First-principles data

formula  space group  method  max. polar LO freq. [cm-1]
cubic Hf3N4  I-43d  r2SCAN  636
BaYSi4N7  P6_3mc  r2SCAN  1055